Simulation summary

With r2SCAN+rVV10, we obtain for one In atom on free-standing pristine monolayer 1H-WSe2, at 6% biaxial tension (where it lands) a QTAIM charge of In of 0.67 e and a shortest In–Se distance d_min of 2.98 angstrom.
With r2SCAN on r2SCAN+rVV10 geometries, we obtain for a surface In atom (bonded to 3 As, and to Cl of the adsorbate; 0.3 Å below the adsorbate-free surface's top heavy atom) beside the adsorbed product of the step TiCl4 → TiCl3* + Cl* on bare InAs(110) surface (surface coverage 0.64 nm⁻²) (remark: the product may have lower forms) a ground-state Bader charge of In of 0.99 e and a QTAIM charge of In in the presence of the core hole, including the hole's charge of 1.12 e.
With r2SCAN on r2SCAN+rVV10 geometries, we obtain for an In atom (in C2H7InNO; bonded to O and N, and to 2 O of the surface) of the adsorbed product of the step O-In(NMe2)2* + H2O → O-In(NMe2)(OH)* + HNMe2 (earlier: In(NMe2)3 monomer binds at O-H and loses NMe2 as HNMe2) on hydroxylated w-ZnO(0001) with a bridging OH coverage of 5.6 nm⁻² (surface coverage 0.92 nm⁻²) (remark: the slab has an unscreened polarization field; the product may have lower forms) a ground-state Bader charge of In of 1.76 e, a QTAIM charge of In in the presence of the core hole, including the hole's charge of 2.18 e and a Bader electron gain ΔN of the adsorbate in response to core ionization (overestimates the transferred charge) of 0.35.
With r²SCAN, we obtain for In on Ni's site in NiSi2 (space group Fm-3m) a q_Bader(In) of 0.20 e, an In magnetic moment of 0 μB, a V_rel of 26.9 Å3 and a closest In-Si contact of 2.60 angstrom.
Calculations on a surface In atom (bonded to 3 P, and to O of the adsorbate; 0.5 Å below the adsorbate-free surface's top heavy atom) beside intact adsorbed H2O2 on bare InP(110) (coverage 0.68 per nm²) with r2SCAN on r2SCAN+rVV10 geometries (remark: at best metastable, as a reacted form is lower) yield a ground-state Bader charge of In of 1.00 e and a QTAIM charge of In in the presence of the core hole, including the hole's charge of 1.16 e.
Calculations on gallium at the indium position next to tungsten at the indium position (GaIn–WIn) in bixbyite In₂O₃ (space group Ia3̄, no. 206) (+3 charge state, on the indium site with 6 oxygen neighbors between 2.13 and 2.23 Å) with r²SCAN yield a Bader charge on a single In atom at 4.4 Å from the defect centre of 1.94 e, a Bader charge on a single In atom at 4.5 Å from the defect centre of 1.94 e and a Bader charge on a single In atom at 4.9 Å from the defect centre of 1.94 e.